## (010)-oriented 180° domain boundary in polar orthorhombic HfO2, space group Pca2_1, tetragonal displacement pattern conserved, zero shift between polar layers, (εa, εb) = (0%, +1.5%) perpendicular to P
LDA on r2SCAN+rVV10 geometries results
remark: not checked against measurements; may be far too low, as this method favours a form midway through the step
DW motion barrier for a uniform one-step displacement of the whole wall, O confined to its cation tetrahedron: 61.8 mJ/m²